Computed values

Calculations on rhombohedral B₄C(01-12) surface (B termination above 2 B) with r2SCAN meta-GGA yield a computed gap at face of 1.63 eV. Calculations on the (0001) surface of Sm2O2Se (P-3m1) (ending in O over Sm, from the bulk band edges) with r2SCAN meta-GGA (remark: 4f levels left out) yield an ionization potential of 4.70 eV. With r2SCAN with HSE06 band edges, we obtain for Mn at the Zn position (Mn_Zn) in Cs₃ZnH₅ (I4/mcm, tetragonal) a transition level above valence band (+1/0) of 0.30 eV, a transition level below conduction band (+1/0) of 3.40 eV, a transition level above valence band (0/-1) of 3.50 eV and a transition level below conduction band (0/-1) of 0.20 eV. With r2SCAN with HSE06 band edges, we obtain for Bi on Mo's site in Bi14Mo5O36 (C2) (site 4c at 0.16 0.52 0.9, in the growth that favours it most) a formation energy with Fermi level at valence band top (charge -1) of 3.40 eV.